Calculated properties

1. Ti2Co, (001) film, about 10 Å thick ({100} on the underlying cubic axes), with Zr for the outermost Ti: MS-PBEl density of states N(E) averaged over approximately E_F ± 0.2 eV 0.745 states/eV per atom, spin polarization around the Fermi energy 3.35 %, largest atomic spin magnetic moment 1.185 μ_B
2. Mg2Sc3Pd4 (P-3m1): r²SCAN+SOC density of states N(E) averaged over approximately E_F ± 0.2 eV 0.699 states/eV per atom